First-principles data

* trigonal ordered WS0.5Se1.5 in P3m1, trigonal, neutral S self-interstitial, 24-site supercell: PBE+D3(BJ) largest displacement of a host atom 1.423 Å
* Ti2HfCN2 in Imm2, Mo substituting for Ti (site 2 of 2), 1 in 10: PBE (remark: doubtful: it includes the strain energy of another functional's geometry) substitutional energy 2.43 eV
* wurtzite BN, neutral vacancy on the B sublattice, 48-site supercell: LDA total magnetic moment per cell 3 μB, highest spin moment of any atom 0.554 μB
* hexagonal In2AlGaO6 in P-6m2, hexagonal, neutral vacancy on the O sublattice (next to 3 Ga), 30-site supercell: HSE06@PBE computed widest DOS gap near the Fermi level E_F 2.461 eV, computed occupied-unoccupied gap 2.461 eV
* monoclinic MoReS4 in Pm, monoclinic, nanosheet, number of layers: 3: PBE+D3(BJ) density of states N(E) averaged over approximately E_F ± 0.2 eV 0.472 states/eV per atom
* hexagonal WMoSe2Te2 in P-6m2, hexagonal, neutral Te antisite on the W site, 24-atom cell, μ_i = μ_i(pure element): rev-vdW-DF2 formation energy 4.29 eV
* orthorhombic ordered W0.5Mo0.5Se2 in Pmmn, orthorhombic: PET-MAD-S 1.6 (machine-learned potential) (remark: doubtful: it includes the strain energy of another functional's geometry) ΔH_f -0.66 eV atom⁻¹
* monoclinic Li2In2SeS3 in C2, monoclinic: r2SCAN cell parameter a 12.72 Å, cell parameter along the b axis 5.746 Å, c lattice constant 5.807 Å
* rhombohedral TiAlGa2O6 in R3, rhombohedral: PBEsol total magnetic moment per atom 0.10 μ_B/atom
* vacancy-ordered double perovskite Rb2WCl6 in Fm-3m, cubic, neutral W self-interstitial, 36-site supercell: r2SCAN largest displacement of a host atom 1.077 Å
* orthorhombic PtNiCu2 (110) in Pmm2, orthorhombic, slab thickness = 4.2 Å: PBEsol density of states N(E) averaged over approximately E_F ± 0.2 eV 1.415 states/eV per atom
* tetragonal LuScAu2Sn2 in P-4m2, tetragonal: PBE density ρ 9.890 g cm⁻³, avg. NN distance r_NN 2.844 Å, mean nearest-neighbour (NN) distance of scandium for a coordination number of 4 2.826 Å, mean nearest-neighbour (NN) distance of lutetium for a coordination number of 4 2.879 Å
* wurtzite Si0.5Ge0.5 (10-10) in P63mc, hexagonal, H-terminated 13.6 Å slab: LDA CBM depth below vacuum 3.68 eV
* hexagonal TaPbSe2 (11-20) in P-6m2, hexagonal, slab thickness = 6.8 Å: AM05 (remark: doubtful: it includes the strain energy of another functional's geometry) γ_surf 0.93 J/m2
* orthorhombic Nb2O5 (010) in Pmmn, orthorhombic, slab thickness = 12.9 Å: BLYP (remark: doubtful: it includes the strain energy of another functional's geometry) γ_surf 0.30 J/m2
* tetragonal ordered Mg0.75Zn0.25O in I4/mmm, tetragonal: MACE-MPA-0 (machine-learned potential) atomic volume 9.8 Å³ per atom
* NbWS4 in Cm, sheet, 1 layer: LDA ΔH_f -1.15 eV atom⁻¹
* low cristobalite (SiO2), (100) face, slab thickness = 7.5 Å: non-SCC DFTB (tight binding) γ_surf 0.56 J/m2 [experiment: SiO2 (phase not stated): mean surface energy 0.2577 J/m² (powder, filler surface in air, sum of dispersion and polar components, gravimetric wetting measurement)]
* MoIr3 in Pm-3m, neutral H interstitial, 32-atom cell: PBEsol density of states N(E) averaged over approximately E_F ± 0.4 eV 0.762 states/eV per atom
* monoclinic Ba2MgInSiGe in Cm, monoclinic: revPBE+D3(BJ) computed VBM–CBM gap 0.00 eV
* NiAs-type CrSb (11-20), slab thickness = 6.0 Å: PBE density of states N(E) averaged over approximately E_F ± 0.4 eV 0.660 states/eV per atom, degree of spin polarisation around E_F 27.76 %, highest spin moment of any atom 3.284 μB
* NbVO5 in Pmn21, (100) surface, 9.3 Å film: PBE CBM depth below vacuum 5.03 eV
* rhombohedral ordered MnS0.5Se0.5 in R-3m, rhombohedral, I substituting for Se, substitution level 1/7: r2SCAN (remark: doubtful) total magnetic moment per cell 0.007 μB, highest spin moment of any atom 4.245 μB
* trigonal Cd3S2Se in P3m1, trigonal, neutral Cd self-interstitial, 24-atom cell, μ_i = μ_i(pure element): MACE-MPA-0 (machine-learned potential) formation energy 1.90 eV